{"compound": "substitutional Si on the Se site in freestanding GaSe monolayer", "method": "dielectric-dependent range-separated hybrid r2SCAN", "most stable charge with Fermi level in mid gap [e]": 0.00, "highest stable charge [e]": 1, "lowest stable charge [e]": -2}
{"compound": "Nb on In's site in free-standing monolayer InSe", "method": "hybrid DFT (HSE06)", "most stable charge with Fermi level in mid gap [e]": 0.00, "highest stable charge [e]": 1, "lowest stable charge [e]": 0.00}
{"compound": "Ru interstitial impurity inside a free-standing trigonal-prismatic (2H) WSe2 monolayer", "method": "hybrid DFT (HSE06)", "most stable charge with Fermi level in mid gap [e]": 0.00, "highest stable charge [e]": 1, "lowest stable charge [e]": -1}
{"compound": "Zn on S's site in free-standing monolayer 2H-MoS2", "method": "hybrid DFT (HSE06)", "most stable charge with Fermi level in mid gap [e]": 0.00, "highest stable charge [e]": 1, "lowest stable charge [e]": -1}
{"compound": "Ru_Se in free-standing monolayer 2H-MoSe2", "method": "dielectric-dependent range-separated hybrid r2SCAN", "most stable charge with Fermi level in mid gap [e]": 0.00, "highest stable charge [e]": 1, "lowest stable charge [e]": -1}
{"compound": "YAG (yttrium aluminum garnet)", "space_group": "Ia-3d", "system": "Cl interstitial (Cl_i), chemical potentials referenced to the elemental phases", "method": "r2SCAN with HSE06 band edges", "remark": "a lower state may be missing; the guest may have taken a host atom's site; not checked against measurements", "most stable charge with Fermi level in mid gap [e]": 0.00}